Calculated properties

Formula; Space group; System; Method; Remark; Result
oxygen vacancy near the a-La2O3/a-SiO2 interface; -; within non-crystalline La2O3, 0.5 Å from interface no. 1; HISS; "one site in one model; the defect moves or rebonds away from this site; a lower state of another sort isn't counted; a lower structure may be missing; the same calculation in HSE06 missed its lab check"; ε(+2/+1) − E_VBM, a-La2O3 2.07 eV
reconstructed OH-terminated amorphous SiO2 after addition of HCl at 0.7 per nm²; -; recoil ejection of HCl from the surface, HCl with no covalent bonds to the surface and its Cl 0.22 Å below the highest atom, kicked as a whole along the outward normal with 0.5007 eV, 1.45 nm² cell, 0 K, single trajectory; r²SCAN molecular dynamics; a learned potential made the glass; "force on HCl at 31.3 fs (positive back toward the surface) 0.10 eV/Å; force on HCl at 64.3 fs (positive back toward the surface) 0.15 eV/Å; force on HCl at 100.3 fs (positive back toward the surface) 0.19 eV/Å; force on HCl at 142.3 fs (positive back toward the surface) 0.18 eV/Å; force on HCl at 191.8 fs (positive back toward the surface) 0.13 eV/Å"
ligand-exchange pathway from MoOCl4 + Ga(CH3)3 to MoO(CH3)Cl3 + Ga(CH3)2Cl in the gas phase; -; -; transition-state theory with Eckart tunneling on PW6B95-D3(BJ)//ωB97X-D3(BJ); "not checked against measurements; overstated, as the saddle lies below the reactants"; "common logarithm of the high-pressure limiting rate coefficient in cm³ molecule⁻¹ s⁻¹ at 100 °C -15.0; common logarithm of the high-pressure limiting rate coefficient in cm³ molecule⁻¹ s⁻¹ at 200 °C -15.1; common logarithm of the high-pressure limiting rate coefficient in cm³ molecule⁻¹ s⁻¹ at 300 °C -15.1; common logarithm of the high-pressure limiting rate coefficient in cm³ molecule⁻¹ s⁻¹ at 400 °C -15.1"
C; Fd-3m, No. 227; Tc_C, charge 0, spin 1/2, about D2d symmetry, nucleus: C with 4 C at 1.51 to 1.56 Å, 2.57 Å from the atom with the most spin, mean of 4 alike; HSE06; -; "isotropic ¹³C hyperfine coupling constant 37.9 MHz; axial component b of the carbon-13 hyperfine tensor (A∥ = a + 2b) 2.94 MHz; integrated spin magnetization in the atom's Voronoi volume 0.023 electrons; net s-electron spin within the atom's projector augmented-wave sphere 0.005 electrons; site-projected net spin of p character (PAW sphere) 0.013 electrons"
HfO2; Pca21; W on Hf's site, net spin 1 μB at charge +1 and 2 μB at charge 0; r²SCAN; "from an extrapolated curve; such barriers missed their lab check, and real ones can be far lower"; height of the crossing point above the initial-state minimum in the configuration coordinate diagram, hole capture at q = 0 1.09 eV
sinoite (Si2N2O); -; substitutional vanadium impurity at the silicon site, charge -2, spin 3/2, about C1 symmetry, nucleus: Si with 1 O at 1.64 Å and 3 N at 1.65 to 1.75 Å, 3.1 Å from the atom with the most spin; DD-PBE0 on HSE06 geometries; the isotropic part lacks core polarization; "Fermi-contact hyperfine coupling a for silicon-29 -8.66 MHz; A_dip(²⁹Si) (A∥ = A_iso + 2A_dip) -0.60 MHz"
single Cr atom adsorbed at an A-type, square-microfaceted step of Ru(0001); -; -; transition-state theory on RPBE with PBEsol's prefactor; "the same calculation in r2SCAN+rVV10 missed its lab check on barriers; functionals disagree on its spin"; "rate constant k(25 °C) per path for terrace hops 3.3e+09 s⁻¹; rate constant k(100 °C) per path for terrace hops 1.7e+10 s⁻¹; rate constant k(250 °C) per path for terrace hops 1e+11 s⁻¹; rate constant k(400 °C) per path for terrace hops 2.9e+11 s⁻¹"
4H-SiC; -; B_Si–V_Si complex, ground-state configuration in each charge state; DD-r²SCAN; "the spin is unsure; the pair may not be bound; not checked against measurements"; "minimum principal component of the elastic dipole tensor, charge state -3, Fermi level at the valence band maximum (positive for expansion) -9.9 eV; intermediate principal double-force moment of the defect (elastic dipole, positive = expansive), charge -3, Fermi level at the top of the valence band -4.5 eV; maximum eigenvalue of the elastic dipole tensor Pij for q = -3 and EF = E_VBM (positive = expansive) 7.1 eV"
reaction Ni(tmeda)Cl2* → Ni(CH3N(CH2)CH2CH2N(CH3)CH3)Cl2* + H* on Al-terminated Ni2Al3(10-11); -; tmeda: tetramethylethylenediamine; harmonic transition-state theory on rev-vdW-DF2; "this method missed its lab check on barriers; it probably has a faster way to split"; "log10(k1/s⁻¹), forward step, T = 200 °C 0.2; log10(k1/s⁻¹), forward step, T = 300 °C 2.4; log10(k1/s⁻¹), forward step, T = 400 °C 3.9; log10(k_rev/s⁻¹) at 300 °C, per site at unit coverages -1.0; log10 of the reaction probability per gas-surface collision at 300 °C 0.0"
an extra Ta atom in fluorosilicate glass (SiOF) with 7% F; -; charge +2, Fermi level at mid-gap, mean over cells' lowest sites; HSE06 on r²SCAN geometries; "not checked against measurements; the glass is a bond-switching model"; solution energy referenced to the isolated Ta atom -2.69 eV
the reaction Ni(iPr-amd)2* → Ni(iPr-amd)* + iPr-amd* on Al/Ni-terminated NiAl(110) precovered with 4.9 C2H5 per nm²; -; 1.64 nm² cell, iPr-amd: N,N'-diisopropylacetamidinate; rev-vdW-DF2; "this method missed its lab check on clean surfaces' barriers; the barrier may be too high, as the path starts above the reactants' lowest state; the clean surface was searched harder than the layer; it binds differently on the clean surface"; transition-state energy relative to that on the clean surface, both referenced to the gas phase 4.10 eV
GaSb; F-43m, No. 216; P substituting for Sb at the Ga core of a 90° Shockley partial, Burgers vector 1/6⟨112⟩, line along ⟨110⟩, glide plane (111), core structure: glide set, with the double-period reconstruction, one defect per 17.3 Å of line; r²SCAN; -; "nearest-neighbour distance of P in the bulk, charge state 0 2.43 angstrom; Löwdin charge of P in the bulk, charge state 0 -0.05 e; relaxation volume Ω_rel in the bulk for charge state 0 -19.8 Å^3"
an extra B atom in amorphous Ti60Ni40; -; in one cell, at the highest saddle of the easiest endless path, with nearby atoms Ni 1.88, Ni 1.93, Ti 2.17, Ti 2.23, Ti 2.25, Ti 2.41 Å away, without zero-point energy; RPBE on rescaled r²SCAN geometries; "not checked against measurements; a most stable site has a host atom moved to another place, and a lower one may have been missed; the chain of hops may not join up in DFT; a learned potential made the glass"; activation energy for diffusion 1.90 eV
Al(CH3CH(CH2)CH3)3 adsorbed on Al-terminated θ-CuAl2(001) precovered with 7.1 Cl per nm²; -; slab cell with a surface area of 1.83 nm²; optB88-vdW//rev-vdW-DF2; "the same calculation in rev-vdW-DF2 missed its lab check on clean surfaces; the surface itself rearranges; it may split as it lands"; adsorbate binding energy (negative = attractive) -1.51 eV
near-interface C_O in an a-SiO2/a-InGaZnO4 stack; -; within non-crystalline SiO2, 1.2 Å from interface no. 1; HISS; "one site in one model; a metastable level in HSE06; a nearby site is lower; a lower state of another sort isn't counted; includes a wider rearrangement of the stack; the same calculation in HSE06 missed its lab check"; ε(+3/+2) − E_VBM, a-InGaZnO4 1.49 eV
NiSi; Pnma, No. 62; Cr_Ni; r²SCAN; -; "Cr Bader charge 0.49 e; Cr magnetic moment 1.68 μ_B; relaxation volume 3.7 Å^3; shortest Cr-Si interatomic distance 2.30 angstrom; shortest Cr-Ni interatomic distance 2.62 angstrom"
step Rh(acac)3* → Rh(CH3C(O)CHC(CH2)O)(acac)2* + H* on the (211) face of rhodium precovered by 5.6 CO adsorbates per nm²; -; 1.78 nm² cell, acac: acetylacetonate; harmonic transition-state theory on RPBE//rev-vdW-DF2; "may be too fast, as any rise to the separated fragments isn't counted; the reactant is unbound in this method, so this means little"; "log10(k1/s⁻¹), forward step, T = 200 °C 8.5; log10(k1/s⁻¹), forward step, T = 300 °C 9.2; log10(k1/s⁻¹), forward step, T = 400 °C 9.8"
amorphous gallium-zinc oxide (1:5 Ga:Zn); -; "O atom (bonded to 2 Ga and 2 Zn; 2.97 Å from the defect) at an O vacancy (charge 0; the missing O was bonded to 2 Ga and 1 Zn; nearest metals Ga at 1.5 Å, Ga at 1.5 Å, Zn at 2.1 Å, Zn at 3.0 Å and Zn at 3.4 Å)"; r²SCAN; "such values missed their lab check; a learned potential made the glass; the sign means little, as η is near 1"; "¹⁷O quadrupolar coupling constant C_Q 2.79 MHz; ηQ 0.98"
β-Si3N4(0001) with NH2 at 6.0 × 10¹⁴ cm⁻² and NH at 6.0 × 10¹⁴ cm⁻²; -; "reaction N-Zr(NEtMe)3* + NH3 + NH3 → N-Zr(NH2)(NEtMe)2* + HNEtMe + NH3 (co-reactant's ligand exchange; following N-H* + Zr(NEtMe)4 → N-Zr(NEtMe)3* + HNEtMe; the grafted Zr is bonded to one NH and one NH2 of the surface), A_cell = 1.50 nm²"; HSE06-D3(BJ)//r²SCAN+rVV10; -; "theoretical HOMO–LUMO gap of the thin slab before reaction (including surface states) 3.86 eV; vacuum-aligned highest occupied eigenvalue of the initial slab -4.83 eV; slab LUMO energy relative to vacuum before the reaction step -0.97 eV; theoretical E_LUMO − E_HOMO of the thin slab in the TS configuration (surface states counted) 4.05 eV; theoretical band gap of the thin slab after the reaction step (surface states included, any gas-phase product removed) 4.09 eV; slab HOMO energy vs. vacuum after reaction (any gas-phase product removed) -4.87 eV"
NH* dissociation into H* and N* on Ir(211) with 9.1 preadsorbed NH per nm²; -; slab cell with a surface area of 1.09 nm²; rev-vdW-DF2; "this method missed its lab check on clean surfaces' barriers; the barrier may be too high, as the path starts above the reactants' lowest state; the layer rearranges into a higher form than its reference, and a lower one may exist"; "transition-state energy relative to the adsorbed reactant 1.18 eV; transition-state energy relative to that on the clean surface, both referenced to the gas phase 1.24 eV"
InGaZnO4 (amorphous, quench rate = 270 K/ps); -; "O atom (neighbours Ga at 1.89 Å (which has 4 O), In at 2.08 Å (3 O), In at 2.17 Å (5 O); 3.21 Å from the defect) at an O vacancy holding one H (charge 0; as H on metal; the missing O was bonded to 2 In, 1 Ga and 1 Zn; nearest metals Ga at 1.8 Å, Zn at 2.0 Å, In at 2.3 Å, In at 3.6 Å and In at 3.7 Å)"; LAK on r²SCAN geometries; "a learned potential made the glass; this form is never the stable one in HSE06"; "s-channel spin population in the atom's projector augmented-wave sphere 0.007 electrons; spin-up minus spin-down p occupancy of the atom's PAW sphere 0.065 electrons"
near-interface O vacancy in Si2N2O/Si(001); -; within a-Si2N2O, 4.0 Å beyond interface 1, first shell of 2 Si; TASK; "one site in one model; one charge is only metastable; the same calculation in HSE06 missed its lab check"; "(+2/+1) charge transition level above the Si VBM -0.06 eV; (+2/0) charge transition level above the Si VBM -0.77 eV; (+1/0) charge transition level above the Si VBM -1.49 eV"
initially bare amorphous Al2O3, after adsorbing 9.9 HBr per nm²; -; removal of one surface atom as AlBr3(g), 1.11 nm² cell; rev-vdW-DF2//r²SCAN+rVV10; "not checked against measurements; a rebuilt layer, which a real surface needn't reach; an upper bound; one patch of a glass that a learned potential made"; lowest removal energy found among the sites, with any ligands supplied by the surface 1.53 eV
initially clean m-ZrO2(-111) with an adsorbed HF density of 3.0 × 10¹⁴ cm⁻²; -; 1.33 nm² slab cell; r²SCAN+rVV10; a rebuilt layer, which a real surface needn't reach; vacuum-level shift ΔE_vac from the unmodified surface, with the slab-interior potential as reference -0.23 eV
Ge(001)-(2×1) with no spectator adsorbates around the reaction site; -; "reaction C3H7* → H* + C3H6(g) (β-hydride elimination; the group's β H atom goes to a surface Ge atom that is two bonds from its site) at the two atoms of one dimer (Ge-C3H7 and Ge-H), in-plane supercell area 2.56 nm²"; r²SCAN+rVV10; not checked against measurements; "energy barrier 1.59 eV; reverse reaction barrier relative to the adsorbed product state 0.54 eV; effective energy barrier including the desorption step (largest climb from any state to any later state) 1.88 eV"
amorphous oxide with a metal composition of In:Ga:Zn = 1:3:2; -; "O atom (neighbours Ga at 1.88 Å (which has 4 O), Zn at 1.99 Å (4 O), Zn at 2.08 Å (5 O), Zn at 2.20 Å (4 O); 2.79 Å from the defect) at an O vacancy (charge 0; the missing O was bonded to 2 In and 2 Zn; nearest metals Zn at 1.4 Å, In at 1.8 Å, Zn at 2.3 Å, In at 3.1 Å and Zn at 3.2 Å)"; HSE06 on r²SCAN geometries; "such values missed their lab check; a learned potential made the glass"; "¹⁷O quadrupolar coupling constant C_Q 3.78 MHz; ηQ 0.68"
GaN(0001), with three Cl for every four top Ga atoms; -; etch step *GaCl2 + *N + HF(g) + HF(g) → *GaCl2-F + *N-H + HF(g), where F is shared with Ga and Ga (HF splitting its H-F bond over GaCl2 and N, with a second HF as the proton's relay), 1.05 nm² cell; rev-vdW-DF2//r²SCAN+rVV10; "not checked against measurements; other bonds change too; the polar slab has an unscreened field; the product isn't quite the equation's"; "ΔE_rxn (separated reactants → separated products) 0.79 eV; E(adsorbed products) − E(separated reactants) 0.71 eV"
rutile SnO2; -; Pd_Sn, charge -1, spin 1/2, about C2h symmetry, nucleus: O with 1 Pd at 2.03 Å and 2 Sn at 2.05 Å, 2.03 Å from the atom with the most spin, mean of 2 alike; DD-PBE0 on HSE06 geometries; -; "isotropic hyperfine interaction with the oxygen-17 nucleus -21.8 MHz; ¹⁷O dipolar hyperfine coupling T (A∥ = a_iso + 2T) -2.36 MHz; CQ(¹⁷O) 8.13 MHz; integrated spin magnetization in the atom's Voronoi volume 0.011 electrons"
amorphous oxide with a metal composition of In:Ga:Zn = 5:1:6; -; "H atom (neighbours In at 1.92 Å (which has 4 O), In at 2.16 Å (5 O); nearest O at 2.53 and 2.68 Å) at an O vacancy holding one H (charge 0; as H on metal; the missing O was bonded to 1 In, 1 Ga and 1 Zn; nearest metals Zn at 1.7 Å, Ga at 1.8 Å, In at 2.3 Å, Zn at 3.4 Å and Zn at 3.5 Å)"; LAK on r²SCAN geometries; "not checked against measurements; a learned potential made the glass; it may ionize in a larger cell; this form is never the stable one in HSE06"; "isotropic hyperfine coupling a_iso(¹H) 66.5 MHz; principal value of A(¹H) with the smallest magnitude 63.8 MHz; intermediate-magnitude principal value of the ¹H hyperfine tensor 64.8 MHz; A_max(¹H) (hyperfine principal value of largest magnitude) 71.1 MHz"
Al7BN8; Cm, No. 8; Mn_i, alloy with an ordered atomic arrangement; DD-RSH-CAM; -; "nearest-neighbour distance dNN of Mn (neighbour: N), charge +3 1.98 angstrom; nearest-neighbour distance dNN of Mn (neighbour: N), charge +2 1.93 angstrom; nearest-neighbour distance dNN of Mn (neighbour: N), charge +1 1.94 angstrom; nearest-neighbour distance dNN of Mn (neighbour: B), charge -1 1.78 angstrom; nearest-neighbour distance dNN of Mn (neighbour: B), charge -3 1.88 angstrom"
La_Ti in an amorphous-Al2O3 stack between TiN(001) electrodes carrying 5.2×10¹⁴ additional O per cm²; -; 1.4 Å from the outermost electrode layer at interface 1, site with 5 N + 1 O nearest neighbours, areal density 8.6×10¹³ cm⁻²; r²SCAN; "one site in one model; the defect moves or rebonds away from this site"; "d(La–O), shortest bond of the La atom 2.280 angstrom; lanthanum Bader charge 2.10 e"
wurtzite AlN; -; Si_Al–Zr_Al complex, charge 0, spin 1, about C1 symmetry, nucleus: Si with 4 N at 1.71 to 1.79 Å, part of the defect, 3.2 Å from the atom with the most spin; DD-PBE0 on HSE06 geometries; the isotropic part lacks core polarization; "Fermi-contact hyperfine coupling a for silicon-29 -22.9 MHz; A_dip(²⁹Si) (A∥ = A_iso + 2A_dip) 0.83 MHz"